At the r2SCAN meta-GGA level, interstitial silicon neighboring substitutional bismuth in silicon (Si) (μ_tot(q = +3) = 0 μB, μ_tot(q = +2) = 1 μB) (remark: one charge is never the lowest (negative U); the pair isn't bound at some charges; such energies were too low in their lab check) shows an Eem^vert (e⁻ capture, initial q = +3) of 0.59 eV and an optical ionization energy (vertical) for hole detrapping from charge +3 of 0.19 eV.
According to HSE06 hybrid DFT, tin incorporated on the hafnium sublattice neighboring carbon incorporated on the oxygen sublattice in monoclinic hafnium oxide in P2₁/c, No. 14 (at the O site with 3 Hf neighbors (average distance 2.08 Å), spin moment 0 μB in the +2 charge state and 1 μB in the +1 charge state, with the +2 charge state in a metastable structure) (remark: a lower electronic state was found; one charge is never the lowest (negative U); the host also self-traps holes; such energies were too low in their lab check) has a vertical PL energy, valence band hole captured by the defect at q = +1 of 1.04 eV and an optical ionization energy (vertical) for hole detrapping from charge +2 of 3.66 eV.
According to HISS, Sc on Ga's site next to interstitial N in wurtzite GaN in P63mc (net spin 2 μB at charge +1 and 1 μB at charge 0) (remark: such values missed their lab check) has an Eem^vert (e⁻ capture, initial q = +1) of 0.88 eV, a vertical photoionization energy for electron emission from charge state 0 of 3.43 eV, a vertical PL energy, valence band hole captured by the defect at q = 0 of 0.63 eV and an optical ionization energy (vertical) for hole detrapping from charge +1 of 3.18 eV.
According to DD-r²SCAN, a missing nitrogen atom neighboring zinc incorporated on the aluminum sublattice in aluminum nitride (AlN) (μ_tot(q = 0) = 0 μB, μ_tot(q = -1) = 1 μB) (remark: such values missed their lab check) has an Eem^vert (e⁻ capture, initial q = 0) of 0.37 eV, a vertical photoionization energy for electron emission from charge state -1 of 2.20 eV, a vertical PL energy, valence band hole captured by the defect at q = -1 of 4.45 eV and an optical ionization energy (vertical) for hole detrapping from charge 0 of 6.28 eV.